Calculated properties

YZnSbO (P4/nmm)
functional: PBEsol
formation energy from the elements: -1.73 eV/atom

ordered Zr0.5Ti0.5Ni2Te3 (Pm)
functional: SevenNet-l3i5 (machine-learned potential)
remark: doubtful: it includes the strain energy of another functional's geometry
formation energy from the elements: -0.53 eV/atom

Fe-Pt-Ni compound Fe3PtNi2 (Pmma)
functional: PBEsol
formation energy from the elements: -0.10 eV/atom

HfPtGe (hafnium platinum germanide) (Pnma)
functional: r2SCAN
formation energy from the elements: -0.98 eV/atom

Bi3AsSe3 (P2_1/m)
functional: HSE06
formation energy from the elements: -0.24 eV/atom

TiPtAuCu (I-4m2)
functional: HSE06
remark: doubtful: it includes the strain energy of another functional's geometry
formation energy from the elements: -0.54 eV/atom

BaGa (I4/mmm)
functional: LDA
remark: doubtful: it includes the strain energy of another functional's geometry
formation energy from the elements: -0.46 eV/atom

ordered In0.6Ga0.4P0.4As0.6 (Cm)
functional: r2SCAN+D3(BJ)-ATM
formation energy from the elements: -0.39 eV/atom

ZrGe2N4 (Cc)
functional: SevenNet-0 (machine-learned potential)
formation energy from the elements: -0.45 eV/atom

Mo2CoIr2Si4 (Imm2)
functional: PBEsol
formation energy from the elements: -0.39 eV/atom

Al5As2Sb3 (Cm)
functional: rev-vdW-DF2
remark: doubtful: it includes the strain energy of another functional's geometry
formation energy from the elements: -0.30 eV/atom

Rh-Cu compound Rh4Cu5 (I4/mmm)
functional: r2SCAN
formation energy from the elements: 0.06 eV/atom

Mg-Ni-Pd-Ag compound MgNi3PdAg4 (Imm2)
functional: SevenNet-l3i5 (machine-learned potential)
formation energy from the elements: 0.06 eV/atom

ZrNiSi (zirconium nickel silicide) (P4/nmm)
functional: LDA
remark: doubtful: it includes the strain energy of another functional's geometry
formation energy from the elements: -0.91 eV/atom

cubic Rb3Bi (Fm-3m)
functional: AM05
formation energy from the elements: -0.42 eV/atom

Ca-Cu-Bi compound CaCuBi (Pnma)
functional: MS1
remark: doubtful: it includes the strain energy of another functional's geometry
formation energy from the elements: -0.50 eV/atom